Computed values

At the r2SCAN level, an O atom (bonded to 3 In; 2.73 Å from the defect) at interstitial H (charge -1; as H on metal; nearest metals In at 1.8 Å, In at 1.9 Å, In at 3.1 Å, In at 3.3 Å and Ga at 3.4 Å) in amorphous 3:1:1 indium-gallium-zinc oxide (remark: not checked against measurements; a learned potential made the glass; usually not the lowest form at this charge; without the cell's charged background, about 0.2 eV higher per unit of positive charge; with the core hole its sign may differ) shows an initial-state ΔBE(O 1s) vs. the O mean in the defect-free film of -0.72 eV and a change in the atom's initial-state O 1s binding energy on introducing the defect of -0.41 eV.
According to r2SCAN, an O atom (bonded to 2 In and 2 Ga; 3.76 Å from the defect) at interstitial H (charge +1; as a hydroxyl; nearest metals In at 2.5 Å, Zn at 2.5 Å, Zn at 2.8 Å, In at 2.9 Å and In at 3.0 Å) in amorphous 3:2:1 indium-gallium-zinc oxide (remark: not checked against measurements; a learned potential made the glass; without the cell's charged background, about 0.2 eV higher per unit of positive charge; with the core hole its sign may differ) has an initial-state ΔBE(O 1s) vs. the O mean in the defect-free film of 0.83 eV and a change in the atom's initial-state O 1s binding energy on introducing the defect of 0.17 eV.
At the r2SCAN level, an O atom (bonded to 2 Ga and 1 Zn; 3.36 Å from the defect) at interstitial H (charge -1; as H on metal; nearest metals Ga at 1.7 Å, Ga at 1.8 Å, Zn at 2.7 Å, Zn at 3.0 Å and Ga at 3.1 Å) in amorphous Ga-Zn oxide (Ga:Zn = 2:1) (remark: not checked against measurements; a learned potential made the glass; usually not the lowest form at this charge; without the cell's charged background, about 0.2 eV higher per unit of positive charge; with the core hole its sign may differ) shows an initial-state ΔBE(O 1s) vs. the O mean in the defect-free film of -0.32 eV and a change in the atom's initial-state O 1s binding energy on introducing the defect of -0.06 eV.
According to r2SCAN, an O atom (neighbours Zn at 1.87 Å (which has 4 O), Zn at 2.05 Å (4 O), In at 2.12 Å (6 O), In at 2.13 Å (6 O); 3.88 Å from the defect) at an O vacancy holding one H (charge +1; as H on metal; the missing O was bonded to 5 Zn; nearest metals Zn at 1.9 Å, Zn at 2.0 Å, Zn at 2.1 Å, Zn at 2.4 Å and Zn at 2.5 Å) in amorphous In-Zn-O with In:Zn = 1:2 (remark: not checked against measurements; a learned potential made the glass; without the cell's charged background, about 0.2 eV higher per unit of positive charge; with the core hole its sign may differ) has an initial-state ΔBE(O 1s) vs. the O mean in the defect-free film of -0.11 eV and a change in the atom's initial-state O 1s binding energy on introducing the defect of -0.35 eV.
According to r2SCAN, an O atom (bonded to 4 Zn; 3.77 Å from the defect) at interstitial H (charge -1; as a hydroxyl; nearest metals Zn at 2.4 Å, Ga at 2.4 Å, Zn at 2.5 Å, Zn at 2.7 Å and Zn at 2.7 Å) in amorphous Ga-Zn-O with Ga:Zn = 1:5 (remark: not checked against measurements; a learned potential made the glass; metals trap two of the electrons, and in HSE06 such forms are almost never as stable as charge +1; includes a lasting rearrangement of the glass; without the cell's charged background, about 0.2 eV higher per unit of positive charge; with the core hole its sign may differ) has an initial-state ΔBE(O 1s) vs. the O mean in the defect-free film of -0.15 eV and a change in the atom's initial-state O 1s binding energy on introducing the defect of 0.09 eV.
At the r2SCAN level, an O atom (bonded to 2 In and 2 Zn; 3.19 Å from the defect) at an O vacancy (charge 0; the missing O was bonded to 1 In, 1 Ga and 1 Zn; nearest metals Ga at 1.7 Å, Zn at 1.9 Å, In at 2.4 Å, Zn at 3.0 Å and Zn at 3.5 Å) in amorphous In-Ga-Zn oxide (In:Ga:Zn = 4:2:3) (remark: not checked against measurements; a learned potential made the glass; with the core hole its sign may differ) shows an initial-state ΔBE(O 1s) vs. the O mean in the defect-free film of 0.42 eV and a change in the atom's initial-state O 1s binding energy on introducing the defect of 0.09 eV.
According to r2SCAN, an O atom (bonded to 3 Ga; 3.66 Å from the defect) at interstitial H (charge -1; as H on metal; nearest metals Ga at 1.6 Å, In at 2.1 Å, Ga at 3.0 Å, Ga at 3.0 Å and Ga at 3.3 Å) in amorphous In-Ga oxide (In:Ga = 1:5) (remark: not checked against measurements; a learned potential made the glass; usually not the lowest form at this charge; without the cell's charged background, about 0.2 eV higher per unit of positive charge; with the core hole its sign may differ) has an initial-state ΔBE(O 1s) vs. the O mean in the defect-free film of -0.22 eV and a change in the atom's initial-state O 1s binding energy on introducing the defect of -0.08 eV.
According to r2SCAN, an O atom (bonded to 1 In and 3 Zn; to 2 In and 2 Zn without the defect; 2.80 Å from the defect) at an O vacancy holding one H (charge -1; as H on metal; the missing O was bonded to 2 In and 1 Zn; nearest metals In at 1.7 Å, Zn at 1.8 Å, In at 2.6 Å, Zn at 2.8 Å and In at 3.0 Å) in amorphous In-Zn-O with In:Zn = 1:5 (remark: not checked against measurements; a learned potential made the glass; it may ionize in a larger cell; metals trap two of the electrons, and in HSE06 such forms are almost never as stable as charge +1; without the cell's charged background, about 0.2 eV higher per unit of positive charge; with the core hole its sign may differ) has an initial-state ΔBE(O 1s) vs. the O mean in the defect-free film of -0.45 eV and a change in the atom's initial-state O 1s binding energy on introducing the defect of -0.04 eV.